Crystal; System; Functional; Remark; ΔE relative to the wurtzite film [meV per formula unit]
layered hexagonal GaN alloyed with B (8.33% of the cation sublattice), flat layers imposed; Ga44B4N48 SQS supercell, one configuration, coherent with wurtzite (0001) at -2% biaxial strain; r2SCAN meta-GGA; not checked against measurements; 525.3
layered hexagonal (held flat) GaN with Sc on 16.7% of the cation sites; clamped to the wurtzite phase's (0001) plane at -2% biaxial strain, one quasi-random Ga40Sc8N48 cell; r²SCAN+rVV10; not checked against measurements; 566.8